With r2SCAN+rVV10, we obtain for Cu1 In1 Se4 Si1 (I-4) a volume of 24.6 Å³ per atom.